Simulation summary

N3WY (space group Ama2, #40), (1 0 0) face, film 7.5 angstroms in thickness
functional: TM
electron affinity: 2.29 eV

GaSiO3 (space group P-31m), (11-20) surface, 9.4 Å film
functional: DFT-HSE06
electron affinity: 3.43 eV

CdPSSe2 (space group C2/m, #12), freestanding sheet, thickness of 2 layers
functional: r²SCAN+D3(BJ)-ATM
electron affinity: 4.09 eV

In2S3 (space group R-3c), (11-20) surface, 13.1 Å film
functional: optPBE-vdW
electron affinity: 6.08 eV

BaAu2Si (space group I41/amd), (110) surface, 3.8 Å film
functional: LAK
electron affinity: 3.26 eV

Br5InNa4, film, in (100) orientation,, parent-cubic {310} orientation, thickness of about 14 Å, with replacement of the outermost sodium by silver
functional: vdW-DF3-opt2
electron affinity: 3.68 eV

ordered In0.2Al0.8P0.8As0.2 (space group Imm2, #44), (0 1 0) face, film 7.9 angstroms in thickness
functional: DFT-r2SCAN
electron affinity: 4.17 eV

ordered BaS0.25Se0.75 (space group R-3m, #166), (11-20) face, film 11.5 angstroms in thickness
functional: DFT-r2SCAN
electron affinity: 1.98 eV

Rb2AuCuTe2, (100) film, about 8 Å thick (on the ordered crystal's own axes), with Tl for the outermost Rb
functional: TASK
electron affinity: 3.64 eV

ILaTl, freestanding sheet
functional: HISS
electron affinity: 3.57 eV

AuCdCs2O (space group P21/m, #11), (0 1 0) face, film 4.9 angstroms in thickness
functional: r²SCAN+D3(BJ)
electron affinity: 1.53 eV

okayamalite (B2Ca2O7Si), (1 0 0) face, film 10.6 angstroms in thickness
functional: DFT (LDA)
electron affinity: 1.56 eV